When TiNb4MoSn2 (P-4m2, #115) is calculated with DFT-r2SCAN, the modulus of rigidity is 34 GPa and the E is 95 GPa.
When TlAg2Ga3Al4S12 (P2_1, #4) is calculated with DFT-r2SCAN, the modulus of rigidity is 20 GPa and the E is 51 GPa.
We ran DFT-r2SCAN on AlSi3C3N (P3m1) and found that its modulus of rigidity is 177 GPa and its E is 419 GPa.
When Zn2Sn3O8 (C2/m, #12) is calculated with DFT-r2SCAN, the modulus of rigidity is 54 GPa and the E is 144 GPa.
When Na3SnCl7 (Cm) is calculated with r²SCAN+rVV10, the modulus of rigidity is 4 GPa and the E is 11 GPa.
We ran DFT-r2SCAN on NaFe(SeO3)2 (P-3m1, #164) and found that its modulus of rigidity is 25 GPa and its E is 64 GPa.
We ran DFT-PBEsol on CaBeGe (P-6m2, #187) and found that its modulus of rigidity is 48 GPa and its E is 115 GPa.
When CdSiSe2S (C222_1, #20) is calculated with DFT-r2SCAN, the modulus of rigidity is 15 GPa and the E is 38 GPa.